formula  symmetry  case  method  remark  d_NN(B–S) at q = +5 [Å]  off-center displacement of B (charge state +5) [Å]  d_NN(B–S) at q = +3 [Å]  off-center displacement of B (charge state +3) [Å]  d_NN(B–Zn) at q = 0 [Å]  off-center displacement of B (charge state 0) [Å]
cubic ordered ZnSe0.25S0.75  P-43m  B at the S position, alloy with an ordered atomic arrangement  r²SCAN  this charge state isn't settled  1.82  2.84  1.84  2.37  2.13  0.06